r2SCAN predicts that LiLa2CuO4 in P4/mmm has a low-frequency dielectric constant of 29.
linear response in PBEsol predicts that NaYPt2As2 in P63/mmc has a λep of 1.05.
r2SCAN predicts that Heusler Pd2MnAl has an enthalpy of formation of -0.7 eV atom⁻¹.
r2SCAN predicts that LaRhS3 in Cmcm has a D_calc of 5.76 g/cm^3, an energy relative to competing phases of 61 meV/atom and a cohesion energy of 5.16 eV atom⁻¹.
r²SCAN+rVV10 predicts that NaCaSb in P-62m has a D_calc of 3.59 g/cm^3, an energy relative to competing phases of -43 meV/atom and a cohesion energy of 3.00 eV atom⁻¹.
rev-vdW-DF2 predicts that Ga2GeI8 in C2/m has a D_calc of 4.65 g/cm^3 and an energy relative to competing phases of 8 meV/atom.
r2SCAN gives strontium aluminate in I422 a D_calc of 3.54 g/cm^3, an energy relative to competing phases of 241 meV/atom and a cohesion energy of 5.99 eV atom⁻¹.
r2SCAN predicts that CaMg2Pd in Cmcm has a D_calc of 3.51 g/cm^3, an energy relative to competing phases of -10 meV/atom, a cohesion energy of 2.88 eV atom⁻¹ and a DOS(EF) of 0.56 per eV per atom.
PET-OMat, anharmonic (SCPH), static frequency at 300 K (on a structure that the potential relaxed and DFT didn't) gives CaNiF6 in R-3m (temperature: 300) a static SCPH frequency of the lowest zone-center optical mode at room temperature using an MLIP of -30 cm⁻¹.
r²SCAN+rVV10 predicts that Tl2ThSnTe4 in C2/m (remark: without LO-TO splitting) has an ω_max(Γ) of 138 cm⁻¹.
r2SCAN gives RbGaO2 in I-42d a high-frequency dielectric constant of 3.05, a lowest zone-centre optical mode frequency of 85 cm⁻¹ and an ω_max(Γ) with LO–TO splitting of 797 cm⁻¹.
r²SCAN+rVV10 gives Ba2GeBr6 in P31m a magnetic moment per atom of 0.0 μB per atom.